DFT results

HSE06 hybrid DFT gives Ba3Ga3TaSi2O14 [P321] a formation energy from the elements of -2.8 eV per atom.

r2SCAN meta-GGA gives Ca4PBr5 [C2/m] a formation energy from the elements of -2.1 eV per atom.

r2SCAN meta-GGA gives TlDy3Te2 [C2/m] a formation energy from the elements of -1.2 eV per atom.

r2SCAN meta-GGA gives Dy2PdCu [P21/m] a formation energy from the elements of -0.6 eV per atom.

r2SCAN+rVV10 predicts that Sb3Se2 [C2/m] has a formation energy from the elements of -0.1 eV per atom.

r2SCAN+rVV10 gives Mg2Ga2TeS4 [P-3m1] a formation energy from the elements of -1.0 eV per atom.

r2SCAN meta-GGA predicts that Ni5SnAs2 [Cmcm] has a formation energy from the elements of -0.2 eV per atom.

DFT (PBEsol) predicts that Ta2NiAs [P21/m] has a formation energy from the elements of -0.5 eV per atom.

r2SCAN+rVV10 predicts that Cu2GeSeS2 [Cc] has a formation energy from the elements of -0.4 eV per atom.

r2SCAN meta-GGA gives Pt3GaB [Cmcm] a formation energy from the elements of -0.4 eV per atom.

HSE06 hybrid DFT gives Y3InO6 [Ia-3] a formation energy from the elements of -3.2 eV per atom.

r2SCAN meta-GGA predicts that MgNb4O10 [P1] has a formation energy from the elements of -2.9 eV per atom.

HSEsol predicts that Cs2Te5 [Cmcm] has a formation energy from the elements of -0.6 eV per atom.

r2SCAN meta-GGA predicts that Yb3Pd4Ge4 [Immm] has a formation energy from the elements of -0.8 eV per atom.

rev-vdW-DF2 gives LaIr2As2 [P4/nmm] a formation energy from the elements of -0.8 eV per atom.

r2SCAN meta-GGA gives Hf4CO [P2/m] a formation energy from the elements of -1.3 eV per atom.

r2SCAN meta-GGA gives Mg3Mn5O4(BO3)4 [P1] a formation energy from the elements of -2.5 eV per atom.

r2SCAN+U gives Ca3Ni2Ge3O12 [C2/c] a formation energy from the elements of -2.2 eV per atom.

HSE06+D3 predicts that SnSe [Pnma] has a formation energy from the elements of -0.5 eV per atom. When it is measured, the formation enthalpy is -88.6 kJ/mol.

r2SCAN meta-GGA predicts that MgZn2BeO4 [I-42m] has a formation energy from the elements of -2.2 eV per atom.

r2SCAN+rVV10 gives Mg2SnF6 [P-31m] a formation energy from the elements of -3.4 eV per atom.

DFT (PBEsol) gives ScHf2NbCo8 [R3m] a formation energy from the elements of -0.3 eV per atom.

optB86b-vdW gives beta-WB [Cmcm] a formation energy from the elements of -0.4 eV per atom. As measured, WB (tetragonal, I41/amd) has a formation enthalpy of -66.1 kJ/mol (298 K).

r2SCAN meta-GGA gives NaSc2AsTe2 [P-3m1] (no spin) a formation energy from the elements of -1.4 eV per atom.